First-principles data

With DFT-PBEsol, we obtain for As migration along the Σ5 (310)[001] symmetric tilt grain boundary in fcc Cu (remark: the same calculation in r2SCAN missed its lab check) a migration barrier of the As_Cu–V_Cu complex in the [001] direction of 0.69 eV, a migration barrier of the As_Cu–V_Cu complex in the [1-30] direction of 0.92 eV, an E_m(As_i) along [001], interstitial or interstitialcy of 0.52 eV and an E_m(As_i) along [1-30], interstitial or interstitialcy of 0.87 eV.